DFT results

Formula  Case  Functional  Remark  Result
amorphous SiBCN (hydrogen content 8 at.%, cell composition Si28B24N54C8H10)  reaction B-C + H2 → B-H + H-C of one molecule with one B-C bond, at one 1.42 Å bond picked for a low product, with the attacked B bonded to 1 N and 1 C, and the leaving C to 1 B and 2 Si at angles of 117° and 125° to the bond  r2SCAN+rVV10  barely checked against measurements; the glass is a bond-switching model; other bonds change too; this glass's gap and easiest reactions may be those of defects; probably about 0.2 eV too low, to judge by coupled cluster on molecules; the attacked bond doesn't fully break  energy of the transition state with respect to the separated reactants (free molecule and glass) 1.24 eV; energy barrier relative to the most stable pre-reaction complex at the bond 1.43 eV
clean C54-TiSi2(001) surface  reaction [C5H4N]* + Hf(NMe2)4 → NMe2* + [C5H4N]Hf(NMe2)3* (Hf(NMe2)4 = tetrakis(dimethylamido)hafnium) at a full inhibitor layer of pyridine (bound by pyridine → C5H4N* + H*; 3.8 per nm²), A = 1.57 nm² per cell  r2SCAN+rVV10  not checked against measurements; from a constrained structure, not a true saddle; the slab has a lower form  apparent activation energy relative to the separated reactants 2.74 eV; reaction barrier from the adsorbed state 3.48 eV
a-Si3N4 slab terminated by NH2 (4.3 nm⁻²) and NH (4.3 nm⁻²)  reaction [C5H7O2]* + TiCl4 → Cl* + [C5H7O2]TiCl3 at a full inhibitor layer of acetylacetone (enol) (bound by Hacac + NH2* → C5H7O2* + NH3; 3.4 per nm²), less one molecule per cell,, A = 1.16 nm² per cell  optB88-vdW//r2SCAN+rVV10  not checked against measurements; its edge-sharing tetrahedra may be unusually reactive; one patch of a glass that a learned potential made; the slab has a lower form  apparent activation energy relative to the separated reactants 1.43 eV; reaction barrier from the adsorbed state 2.57 eV; reaction energy with the products still adsorbed, referenced to the separated reactants -0.09 eV; reaction energy from the separated reactants to the separated products -0.02 eV
amorphous HfO2  reaction Hf-O + H2O → Hf-OH + H-O of one molecule with one Hf-O bond, at one 1.92 Å bond picked for a low transition state and for a low product, with the attacked Hf bonded to 7 O, and the leaving O to 2 Hf at an angle of 113° to the bond  rev-vdW-DF2 on r2SCAN+rVV10 geometries  barely checked against measurements; a learned potential made the glass; other bonds change too; probably about 0.2 eV too low, to judge by coupled cluster on molecules; the search is unsure in glasses with a metal; the attacked bond doesn't fully break  energy of the transition state with respect to the separated reactants (free molecule and glass) -0.88 eV; energy barrier relative to the most stable pre-reaction complex at the bond 0.21 eV
W (110), bare  reaction Hf(NMe2)4 → C8H23HfN4* + H* (by C-H scission; Hf(NMe2)4 = tetrakis(dimethylamido)hafnium) at a full inhibitor layer of p-toluidine (bound by toluidine → C7H8N* + ½ H2; 2.0 per nm²), A = 1.48 nm² per cell  optB88-vdW//r2SCAN+rVV10  not checked against measurements; an unconfirmed saddle; the inhibitors move aside, over an unknown barrier  apparent activation energy relative to the separated reactants 0.71 eV; reaction barrier from the adsorbed state 1.83 eV; inhibitor-induced shift in transition-state energy (inhibited minus uninhibited surface, each at its best site) 3.63 eV
amorphous Al2O3 with 7.2 OH per nm²  reaction HexSH → C6H13S* + H* (by S-H scission; HexSH = hexanethiol), 1.11 nm² cell  HSE06-D3(BJ)//r2SCAN+rVV10  r2SCAN+rVV10 missed its lab check on barriers; one patch of a glass that a learned potential made; the slab has a lower form  apparent activation energy relative to the separated reactants -0.46 eV
amorphous SiO2 with 4.1 OH per nm²  reaction O-H* + Ru(EtCp)(dmpd) → O-Ru(EtCp)* + Hdmpd (Ru(EtCp)(dmpd) = (2,4-dimethylpentadienyl)(ethylcyclopentadienyl)ruthenium) at a full inhibitor layer of acetic acid (bound by AcOH + OH* → C2H3O2* + H2O; 3.4 per nm²), less one molecule per cell,, 1.45 nm² cell  rev-vdW-DF2//r2SCAN+rVV10  not checked against measurements; one patch of a glass that a learned potential made; the slab has a lower form  apparent activation energy relative to the separated reactants 0.77 eV; reaction barrier from the adsorbed state 1.48 eV; inhibitor-induced shift in transition-state energy (inhibited minus uninhibited surface, each at its best site) 1.27 eV; reaction energy with the products still adsorbed, referenced to the separated reactants -0.27 eV; reaction energy from the separated reactants to the separated products 1.09 eV
bare Ge(001)-2×1 surface  reaction PH3(g) → PH2* + H* (dissociative adsorption; PH2 goes to the Ge atom and H to the P atom) at the two atoms of one dimer (bare Ge and bare P), A = 2.56 nm² per surface cell  HSE06-D3(BJ)//r2SCAN+rVV10  r2SCAN+rVV10 missed its lab check on barriers; its electronic state is in doubt  TS energy vs. separated reactants -0.10 eV; barrier for the reverse reaction 1.34 eV
GeO2 with an amorphous structure  reaction Ge-O + H2O → Ge-OH + H-O of one molecule with one Ge-O bond, for cleavage of one 1.77 Å bond chosen for its low transition- and final-state energies, with attack on Ge bound to 4 O and the leaving O bridging 2 Ge at 114°  r2SCAN on r2SCAN+rVV10 geometries  barely checked against measurements; a learned potential made the glass; probably about 0.2 eV too low, to judge by coupled cluster on molecules  energy of the transition state with respect to the separated reactants (free molecule and glass) 0.11 eV; energy barrier relative to the most stable pre-reaction complex at the bond 0.54 eV
bare Ru(0001)  reaction Hf(NO3)4 → HfN4O12* (with its ring open) at a full inhibitor layer of acetylacetone (enol) (bound by Hacac → C5H7O2* + ½ H2; 2.5 per nm²), 1.57 nm² cell  optB88-vdW//r2SCAN+rVV10  not checked against measurements; from a constrained structure, not a true saddle; the inhibitors move aside, over an unknown barrier; the top may be a constrained point on the way into the layer  apparent activation energy relative to the separated reactants -0.38 eV
Cu (111), bare  reaction [C5H7O2]* + Zr(NMe2)4 → NMe2* + [C5H7O2]Zr(NMe2)3* (Zr(NMe2)4 = tetrakis(dimethylamido)zirconium) at a full inhibitor layer of acetylacetone (enol) (bound by Hacac → C5H7O2* + ½ H2; 2.7 per nm²), A = 1.48 nm² per cell  optB88-vdW//r2SCAN+rVV10  not checked against measurements; from a constrained structure, not a true saddle  apparent activation energy relative to the separated reactants -0.56 eV; reaction barrier from the adsorbed state 0.34 eV
clean (100) surface of TiN  reaction RuO4 → RuO3* + O* at a full inhibitor layer of trimethoxy(phenyl)silane (bound by SiPh(OMe)3 → SiC8H11O2* + CH3O*; 1.1 per nm²), less one molecule per cell,, A = 1.78 nm² per cell  rev-vdW-DF2//r2SCAN+rVV10  not checked against measurements; an unconfirmed saddle; other bonds change too  apparent activation energy relative to the separated reactants -6.05 eV; inhibitor-induced shift in transition-state energy (inhibited minus uninhibited surface, each at its best site) -0.43 eV
Al2SiO5 with an amorphous structure  reaction Si-O + HF → Si-F + H-O of one molecule with one Si-O bond, at a typical Si–O–Si linkage of 170°, breaking bond 1.63 Å, target Si bonded to 4 O, leaving O to 2 Si  r2SCAN+rVV10  barely checked against measurements; a learned potential made the glass; other bonds change too; probably about 0.2 eV too low, to judge by coupled cluster on molecules; the search is unsure in glasses with a metal; the highest of 2 saddles  energy of the transition state with respect to the separated reactants (free molecule and glass) 0.84 eV
Cu2O(100) with 5.6 bridging OH per nm² (a model of copper's native oxide)  reaction O-H* + HfCl4 → O-HfCl3* + HCl at a full inhibitor layer of (dimethylamino)trimethylsilane (bound by SiMe3(NMe2) + H* → SiC3H9* + C2H7N; 2.8 per nm²), 1.43 nm² cell  r2SCAN+rVV10  not checked against measurements; from a constrained structure, not a true saddle; the products lie above the transition state  apparent activation energy relative to the separated reactants 0.78 eV; inhibitor-induced shift in transition-state energy (inhibited minus uninhibited surface, each at its best site) 1.70 eV
monoclinic ZrO2(-111), hydroxylated (4.5 bridging OH per nm²)  reaction O-H* + Ru(tmm)(CO)3 → O-Ru(CO)3(tmm·H)* (Ru(tmm)(CO)3 = tricarbonyl(trimethylenemethane)ruthenium) at a full inhibitor layer of trimethoxy(propyl)silane (bound by Si(nPr)(OMe)3 + H* → SiC5H13O2* + CH4O; 2.3 per nm²), A = 1.33 nm² per cell  optB88-vdW//r2SCAN+rVV10  not checked against measurements; from a constrained structure, not a true saddle  apparent activation energy relative to the separated reactants 3.06 eV; reaction barrier from the adsorbed state 3.64 eV; inhibitor-induced shift in transition-state energy (inhibited minus uninhibited surface, each at its best site) 2.93 eV
a-TiO2 (4.1 OH/nm²)  reaction O-H* + HfCl4 → O-HfCl3* + HCl at a full inhibitor layer of butylphosphonic acid (bound by BuPO3H2 + OH* → PC4H10O3* + H2O; 3.4 per nm²), A = 1.46 nm² per cell  optB88-vdW//r2SCAN+rVV10  not checked against measurements; a surface atom is drawn up, over an unknown barrier; from a constrained structure, not a true saddle; one patch of a glass that a learned potential made  apparent activation energy relative to the separated reactants 1.52 eV; reaction barrier from the adsorbed state 3.09 eV; inhibitor-induced shift in transition-state energy (inhibited minus uninhibited surface, each at its best site) 2.90 eV
amorphous MoO3 with 4.1 OH per nm² (a model of molybdenum's native oxide)  reaction O-H* + Hf(NMe2)4 → O-Hf(NMe2)3* + HNMe2 (Hf(NMe2)4 = tetrakis(dimethylamido)hafnium) at a full inhibitor layer of aniline (bound by aniline + OH* → C6H6N* + H2O; 2.7 per nm²), less one molecule per cell,, 1.46 nm² cell  rev-vdW-DF2//r2SCAN+rVV10  not checked against measurements; from a constrained structure, not a true saddle; one patch of a glass that a learned potential made; the true top may be higher  apparent activation energy relative to the separated reactants -1.13 eV; reaction barrier from the adsorbed state 0.35 eV
amorphous SiO_x (x = 1.75) in a supercell of composition Si40O70  reaction Si-O + NH3 → Si-NH2 + H-O of one molecule with one Si-O bond, 3 typical bonds, averaged  PBE0-D3(BJ) on r2SCAN+rVV10 geometries  barely checked against measurements; the glass is a bond-switching model; probably about 0.2 eV too low, to judge by coupled cluster on molecules; at some sites the attacked bond doesn't fully break  energy of the transition state with respect to the separated reactants (free molecule and glass) 1.89 eV
Si30B8O72 glass (a borosilicate with cation ratio B:Si = 4:15)  reaction Si-O + HF → Si-F + H-O of one molecule with one Si-O bond, one site chosen for a low-lying TS, d(Si–O) = 1.62 Å, ∠Si–O–Si = 130°, 4 O on the attacked Si, 2 Si on the leaving O  rev-vdW-DF2 on r2SCAN+rVV10 geometries  barely checked against measurements; the glass is a bond-switching model; probably about 0.2 eV too low, to judge by coupled cluster on molecules; the attacked bond doesn't fully break  energy of the transition state with respect to the separated reactants (free molecule and glass) 0.65 eV; energy barrier relative to the most stable pre-reaction complex at the bond 1.04 eV
amorphous SiO2 with one OH group to six Si (modelled as Si36O75H6)  reaction Si-OH + HF → Si-F + H2O of one molecule with one Si-OH bond, at one 1.61 Å bond picked as typical, with the attacked Si bonded to 4 O, and the leaving O to 1 H and 1 Si at an angle of 124° to the bond  PBE0-D3(BJ) on r2SCAN+rVV10 geometries  barely checked against measurements; the glass is a bond-switching model; probably about 0.2 eV too low, to judge by coupled cluster on molecules; the highest of 2 saddles  energy of the transition state with respect to the separated reactants (free molecule and glass) 0.72 eV; energy barrier relative to the most stable pre-reaction complex at the bond 1.28 eV
Mo (110), bare  reaction Mo(CO)6 → Mo(CO)5* + CO* at a full inhibitor layer of trimethylamine (bound by NMe3 → C3H8N* + ½ H2; 3.3 per nm²), less one molecule per cell,, A = 1.54 nm² per cell  optB88-vdW//r2SCAN+rVV10  not checked against measurements; from a constrained structure, not a true saddle; the inhibitors move aside, over an unknown barrier  apparent activation energy relative to the separated reactants -3.94 eV; inhibitor-induced shift in transition-state energy (inhibited minus uninhibited surface, each at its best site) 0.38 eV
amorphous Si:H at 10 at.% H concentration (cell composition H12Si108)  reaction Si-Si + NH3 → Si-NH2 + H-Si of one molecule with one Si-Si bond, at one 2.45 Å bond picked for a low product, with the attacked Si bonded to 1 H and 3 Si, and the leaving Si to 4 Si at angles of 109°, 119° and 122° to the bond  r2SCAN+rVV10  barely checked against measurements; a learned potential made the glass; some cells of the glass have a lower form; probably about 0.2 eV too low, to judge by coupled cluster on molecules; the highest of 2 saddles; the energy may include a settling of the glass  energy of the transition state with respect to the separated reactants (free molecule and glass) 0.27 eV